C3 Cr2 Lu2 (C2/m), +1.6% biaxial strain in the (100) plane, other dimensions held by DFT (r2SCAN) => computed band gap 0.00 eV
Pu1 Sb1 Te1 (P4/nmm) by HSE03 => computed band gap 0.00 eV
NpSi3 (P4/mmm), +2.4% biaxial strain in the (001) plane, other dimensions held by PBEsol+D3(BJ) => computed band gap 0.00 eV
BaMg2P2 (I4/mmm) by B3PW91 => computed band gap 1.75 eV
NaCl3 (R-3m), +0.5% uniaxial strain along [1-100] by DFT (PBEsol) => computed band gap 2.20 eV
Li2 Mg1 Se4 Si1 (I-42m) by hybrid DFT (HSE06) => computed band gap 3.36 eV
Mo3 Ti4 (R-3m) by r2SCAN+SOC => computed band gap 0.00 eV
Hf1 Mo1 N6 Zr4 (C2/m) by hybrid DFT (HSE06) => computed band gap 0.00 eV
C10H8BCl2N2 (P-1) by HSE06+D3 => computed band gap 0.34 eV
Cs3SeO4F (I4/mcm) by vdW-DF2 => computed band gap 4.19 eV
Hf1 S1 Se3 Ti1 (Pm) by HSE06+D3(BJ) => computed band gap 0.51 eV
HfSnO4 (P-4m2), at 12 GPa by PBEsol+SOC => computed band gap 2.15 eV
Cd1 Cl4 Ge1 (C2/m), on the lattice of CdGeBr4 by evGW0@PBEsol => computed band gap 4.83 eV
Ba1 Bi4 Ca1 Mg4 (Cmmm) by hybrid DFT (HSE06) => computed band gap 0.16 eV
Ag3 Ti2 (I4/mmm), at 15 GPa by HSEsol => computed band gap 0.00 eV
Y2InGaAl3P7 (Cm) by evGW0@r2SCAN => computed band gap 2.06 eV